Simulation summary

1. BaAgAlH6 (space group F-43m), Zn substituting for Al, 1 in 4: TPSS density of states N(E) averaged over approximately EF ± 0.4 eV 0.090 states/eV per atom
2. trigonal Hf3Ta2S3Se7 (space group P3m1), Cl_Se center (site 4 of 7), 1 in 21: HSE06+D3(BJ) density of states N(E) averaged over approximately EF ± 0.4 eV 0.289 states/eV per atom
3. orthorhombic V5InBC (space group Imm2): DFT-PBEsol density of states N(E) averaged over approximately EF ± 0.4 eV 0.644 states/eV per atom, Voigt–Reuss–Hill shear modulus 83.47 GPa, Young's modulus E in the Hill approximation 219.7 GPa, maximum zone-centre phonon frequency ω_max of the modelled cell 669.4 1/cm, enthalpy of mixing ΔH_mix from the Immm end members V5InC2 and V5InB2 -4.495 meV atom⁻¹, ν_VRH 0.316
4. rhombohedral Sc-Ag-Cu-Al compound Sc4Ag2CuAl (space group R-3m), Mg_Ag center, 1 in 8: DFT-r2SCAN density of states N(E) averaged over approximately EF ± 0.4 eV 0.754 states/eV per atom
5. tetragonal yttrium platinum nitride (Y2PtN2) (space group I4/mmm): rMS-RPBEl density of states N(E) averaged over approximately EF ± 0.4 eV 0.155 states/eV per atom
6. tetragonal Pd7ZnAs2Te2 (space group I4/mmm), Bi_As center, 1 in 4: DFT-r2SCAN density of states N(E) averaged over approximately EF ± 0.4 eV 0.394 states/eV per atom
7. orthorhombic tungsten titanium molybdenum sulfide (WTiMo2S8) (space group Pmm2), neutral V_Mo center (site 1 of 2), 24-atom cell: HSE06+D3(BJ) density of states N(E) averaged over approximately EF ± 0.4 eV 0.384 states/eV per atom
8. hexagonal Ti6CSb2 (space group P-62m), Si_C center, 1 in 6: DFT-PBEsol density of states N(E) averaged over approximately EF ± 0.4 eV 0.893 states/eV per atom